First-principles data

Ru4CoAu4 (I4/mmm), -1.2% biaxial strain in the (100) plane | HISS | magnetic moment per atom 1.20 μ_B/atom
SmNi3B2 (P6/mmm) | PBEsol | magnetic moment per atom 0.98 μ_B/atom
Mn3AuN (P-4m2), (110) in-plane biaxial strain of -3% | PBEsol | magnetic moment per atom 0.00 μ_B/atom
FeRhPt (I4mm), +3.6% shear, axes [001] and [100] | PBEsol (remark: not the ground state) | magnetic moment per atom 0.98 μ_B/atom